DFT results

| Compound | Case | Method | Remark | Formation energy (reference species: SiH4(g), H2(g)) [eV] |
|---|---|---|---|---|
| SiH3SiH2SiH2 on NbSi2(10-12) with Si termination and an Cl precoverage of 9.1 per nm² | simulation cell of 1.53 nm² in the surface plane | optB88-vdW//rev-vdW-DF2 | the same calculation in rev-vdW-DF2 missed its lab check on clean surfaces; the surface itself rearranges; the layer rearranges into a higher form than its reference, and a lower one may exist; the layer has a lower arrangement that the search missed; the search may have missed a lower arrangement of the layer; may include a further rebuilding of the surface | -0.92 |